1. monoclinic ZrO2 in P21/c, H interstitial defect paired with a H interstitial defect (H_i–H_i), charge -1, spin 1/2, about C1 symmetry, nucleus: Zr with 7 O at 2.11 to 2.29 Å and 1 H at 2.40 Å, with the most spin: HSE (remark: hardly checked against measurements for such a metal; this charge is never the stable one; much of the isotropic part may be the PAW potential's error; the isotropic part is numerically unsure by about 3 MHz; the orbital term is left out, and may be large; the isotropic part lacks core polarization) a_iso(⁹¹Zr) 67.0 MHz